Calculated properties

| formula | space group | case | functional | remark | result | measured |
|---|---|---|---|---|---|---|
| KMoCl₆ | R-3 | - | vdW-DF | - | lowest Γ-point phonon frequency excluding acoustic modes (imaginary reported as negative) 64.97 cm-1 | - |
| Sr₂ScNbO₆ | C2/m | - | r²SCAN | - | ΔE_f -3.43 eV per atom | - |
| Pb₃InO | Pm-3m | - | r²SCAN | - | K_0 57 GPa | - |
| CuHg₂BSe₂S₂ | Pmn2₁ | - | HSE | - | theoretical band-gap energy 1.23 eV | - |
| MgCdPbZnSe₄ | I-4 | - | HSE12s | - | theoretical E_g^dir 2.810 eV | - |
| orthorhombic barium silicide | - | under biaxial strain of +1.6% in the (010) plane | r²SCAN | - | maximum distance from Si to its first-shell neighbors 2.415 Å; strain along the (010) plane normal -1.077 % | - |
| Cs2KRbSeS | I212121 | - | GGA-PBEsol | - | longitudinal sound velocity v_l (polycrystalline) 2.641 km s⁻¹; transverse sound velocity v_t of the polycrystalline aggregate 1.300 km s⁻¹; elastic Debye temperature θ_D 125.4 K | - |
| Ga₃AlPAs₃ | Pmm2 | under biaxial strain of +1.5% in the (001) plane | GGA-PBEsol | - | volume per atom 22.4 Å³ per atom | - |
| ZrRu2Si | Fm-3m | at 6 GPa | HSE | - | theoretical E_g^dir 1.024 eV | - |
| BiInS₃ | P2₁/m | - | GGA-PBEsol | - | lowest Γ-point phonon frequency excluding acoustic modes (imaginary reported as negative) 39.59 cm-1 | - |
| LaCoO3 | Imma | on the lattice of LaAlO3 | AM05 | - | magnetic moment 0.24 Bohr magnetons per atom | LaCoO3 (phase not stated): saturation moment per atom 0.14 μB (film, 10 K, epitaxially strained on LSAT(111)) |
| Mg₂GaBiO₆ | R3 | under biaxial strain of -1.5% in the (10-10) plane | PBEsol0 | - | theoretical band-gap energy 3.81 eV | - |
| ZrAl7 | Fm-3m | - | GAM | - | volume per atom 16.3 Å³ per atom | - |
| Y3Pd2Cu | P4/mmm | - | HSE | - | theoretical band-gap energy 0.00 eV | - |
| LiInTe₂ (lithium indium ditelluride) | P-3m1 | +0.75% strain applied along the [11-20] axis | r²SCAN | - | lowest Γ-point phonon frequency excluding acoustic modes (imaginary reported as negative) 81.97 cm-1 | - |
| Zr₂TaN₃ | Immm | - | HISS | - | theoretical band-gap energy 0.00 eV | - |
| CsVCl₆ | F-43m | - | HSE | - | ΔE_f -1.33 eV per atom | - |
| MnPtNi₄ | Cmmm | -0.75% strain applied along the [100] axis | HSE12s | - | volume per atom 13.5 Å³ per atom | - |
| In₃AlAs₂Sb₂ | P3m1 | -1% strain applied along the [0001] axis | r²SCAN | - | lowest Γ-point phonon frequency excluding acoustic modes (imaginary reported as negative) 27.76 cm-1 | - |
| Ga₂BiSbO₈ | Cmmm | - | GGA-PBEsol | doubtful: differences from other cells or methods may come from unequal k-meshes, smearings or other settings | lowest Γ-point phonon frequency excluding acoustic modes (imaginary reported as negative) 94.26 cm-1 | - |
| BaO₄ | C2/c | - | r²SCAN | - | lattice parameter a 4.944 Å; cell parameter along the b axis 8.432 Å; c 6.744 Å; density 4.762 g/cc; mean nearest-neighbour (NN) spacing 1.606 Å; β (conventional cell) 92.71 ° | - |
| KCdCl₂Br | P4/mmm | - | GGA-PBEsol | - | theoretical band-gap energy 1.32 eV | - |
| Cu₂InAlS₄ | I-42m | [001] axis strained by -4.5%, remaining dimensions unchanged | mBEEF | - | theoretical E_g^dir 1.143 eV | - |
| FrNiH | Cmcm | - | BEEF-vdW | - | elastic Debye temperature θ_D 113.4 K | - |
| ZnBiCl | Cmcm | - | HSE06+D3(BJ) | - | lowest Γ-point phonon frequency excluding acoustic modes (imaginary reported as negative) 20.63 cm-1 | - |
| VRu₂Zn | P4/mmm | -1% strain applied along the [110] axis | PET-MAD-S 1.6 (machine-learned potential) | - | volume per atom 13.3 Å³ per atom | - |
| AlGa₂P₂Sb | Cm | - | LDA | - | K_0 76 GPa | - |
| ordered InP₀.₂₅As₀.₇₅ | I-42m | - | GFN1-xTB (tight binding) | - | elastic stiffness c44 21.23 GPa; Poisson's ratio (Hill) 0.367; Vickers hardness (empirical model) 2.471 GPa; longitudinal sound velocity v_l (polycrystalline) 3.809 km s⁻¹; transverse sound velocity v_t of the polycrystalline aggregate 1.746 km s⁻¹; elastic Debye temperature θ_D 193.7 K | - |
| gupeiite (triiron silicide) | - | -1.2% strain applied along the [110] axis | rMS-RPBEl | - | density of electronic states g(E) within roughly 0.2 eV on either side of the Fermi level 0.731 states/eV per atom; Fermi velocity averaged over the Fermi surface 2.635 10⁵ m/s; spin polarization ratio near the Fermi energy -8.05 %; maximum local spin moment 2.563 μB; total energy per atom referenced to zero strain 1.600 meV per atom; uniaxial tensile stress (negative in compression) -3.678 GPa | unstrained Fe3Si (DO3, Fm-3m): ordered moment 2.2 μB (for Fe, Fe [B] site, 8 Fe neighbours) |
| LaZr₂Ir₂ | I4/mmm | pressurized to 2 GPa | PET-MAD-S 1.6 (machine-learned potential) | without LO-TO splitting | highest optical phonon frequency at Γ 227 cm-1 | - |
| CaCdAl₈O₁₄ | C2 | +1.5% strain applied along the [010] axis | GGA-PBEsol | - | total energy per atom referenced to zero strain 1.285 meV per atom; uniaxial tensile stress (negative in compression) 2.287 GPa | - |
| Sr₂CaTe₃ | P-3m1 | - | WC | - | conduction-band effective mass 0.35 mₑ | - |